At the HSE06 hybrid DFT level, copper niobium vanadium oxide (CuNbVO6) (space group P1) shows a ΔEf of -2.14 eV/atom. According to PBEsol+D3, ordered MgS0.5Te0.5 (space group P3m1) has a calculated Eg^dir of 1.562 eV.